Computed values

Task: estimate the HSE06 result for monoclinic SrTeS₃ (space group #11).
Answer: theoretical band gap 0.97 eV

Task: estimate the r2SCAN result for tetragonal IrAuZn₂ (space group #139).
Answer: width of hyperbolic range 0.00 eV and mean interband ε2 from 800 to 2500 nm 20

Task: estimate the r2SCAN result for Hf2TiFe3 (space group P4/mmm).
Answer: mean Bader charge (Hf) 1.29 e, mean Bader charge (Ti) 1.29 e and mean Bader charge (Fe) -1.29 e

Task: estimate the r2SCAN result for monoclinic MnNi₄Cu₃ (space group #13).
Answer: energy of formation -0.01 eV/atom

Task: estimate the r2SCAN result for orthorhombic Zn₃SiAs₄ (space group #31).
Answer: mean Bader basin volume (Zn) 15.9 Å³, mean Bader basin volume (Si) 13.7 Å³ and mean Bader basin volume (As) 28.1 Å³

Task: estimate the r²SCAN+rVV10 shifted to the HSE06 gap result for monoclinic SrGa₂NpBr₈ (space group #10).
Answer: refractive index at 589 nm (at 43° from a) 1.90, refractive index at 589 nm (at 41° from c) 1.96 and refractive index at 589 nm (along b) 1.96

Task: estimate the r2SCAN result for tetragonal BaYZn₂ (space group #123).
Answer: interband ε2 (0.5 eV) 40, interband ε2 (0.75 eV) 34, interband ε2 (1 eV) 23, interband ε2 (1.25 eV) 16, interband ε2 (1.5 eV) 18 and interband ε2 (2 eV) 16

Task: estimate the HSE06 result for trigonal Tl₂MoF₆ (space group #164).
Answer: sizes of the largest moments within atomic spheres (Mo) 1.11 μB

Q: What does r2SCAN give for MnNi2Rh (space group P4/mmm)?
A: The plasma frequency is 5.57 eV, the rms Fermi velocity is 3.72 ×10⁵ m/s, the resistivity times mean free path is 7.03 ×10⁻¹⁶ Ω m², the lowest plasma frequency is 5.47 eV, the highest plasma frequency is 5.62 eV and the resistivity times mean free path along best axis is 6.88 ×10⁻¹⁶ Ω m².

Task: estimate the r2SCAN result for tetragonal Sr₂TeF₂ (space group #139).
Answer: bulk over shear modulus 1.90, longitudinal sound speed 4.17 km/s, transverse sound speed 2.32 km/s, mean sound speed 2.58 km/s, Debye temperature 271 K and minimum lattice thermal conductivity 0.61 W/(m K)

Q: What does r2SCAN give for tetragonal Y₂Rh₅Ga₂Bi (space group #127)?
A: The permittivity at 633 nm (ε1) is -0.41 and the permittivity at 633 nm (ε2) is 19.

Task: estimate the r2SCAN result for monoclinic PbScO(AsO₄) (space group #15).
Answer: energy above hull 10 meV/atom, cohesive energy 5.19 eV/atom, density 6.00 g/cm³ and formation energy with spin-orbit coupling -2.158 eV/atom